a vacancy of Ru in amorphous Ru37Ta37N26, mean over sites
functional: RPBE on r2SCAN geometries
remark: not checked against measurements; a learned potential made the glass; only 2 sites gave a value; sites were chosen for an easy hop of the host's atom
barrier for a neighbouring Ru atom to hop in: 1.36 eV